DFT results

| Crystal | System | Theory | Theoretical E_g^dir [eV] |
|---|---|---|---|
| ordered Sc0.5Al0.5N | (001)-cut slab, thickness ≈ 8 Å, indexed as {100} in the underlying cubic cell, In substituted for the outermost Sc | optB86b-vdW | 1.231 |